Simulation summary

r2SCAN run on CmS2 (space group P2_1/c) finished: Cm spin moment magnitude (with SOC) = 6.53 μ_B
r2SCAN+U run on La2FeO5 (space group Pnma) finished: enthalpy of formation = -2.9 eV/atom